Computed values

With r2SCAN, we obtain for Ge-III a shear modulus of 55 GPa and a Young's modulus of 127 GPa. In experiments on Ge (Fd-3m), the shear modulus is 56.4 GPa (isotropic-solid value) and the Young's modulus is 138 GPa.
Calculations on Ba2As [R-3m] with HSE06, intrinsic part, bands filled at 300 K (remark: without its moments) yield a spin Hall conductivity in HSE06 of 0 ħ/e S/cm and a spin Hall conductivity in HSE06 with the spin along its own flow of 1 ħ/e S/cm.